DFT results

r2SCAN predicts that rhombohedral HfV3O6 [No. 148] (at the lattice parameters of HfNb3O6) has a net magnetization of 0.60 μB/atom.

PBEsol predicts that tetragonal CrNi5 [No. 123] has a net magnetization of 0.32 μB/atom.

r2SCAN predicts that tetragonal ordered Hf0.5Ti0.5Zr2In2 [No. 83] (remark: doubtful) has a net magnetization of 0.40 μB/atom.

r2SCAN+rVV10 predicts that monoclinic NiOF3 [No. 12] (under uniaxial strain of -0.8% in the [010] direction) (remark: doubtful) has a net magnetization of 0.40 μB/atom.